Computed values

Crystal; Symmetry; Method; ΔE_f [eV atom⁻¹]
In2STe2; Cc, #9; r2SCAN meta-GGA; -0.53